Simulation summary

We ran r2SCAN on CuPt2S4 in P2/m (temperature: 300) and found that its κ_ph ∥ c (300 K, BTE, r2SCAN) is 8.04 W/(m·K). We ran r2SCAN on Sr₂Sn in Pnma, no. 62 (temperature: 300) and found that its κ_ph ∥ c (300 K, BTE, r2SCAN) is 1.06 W/(m·K).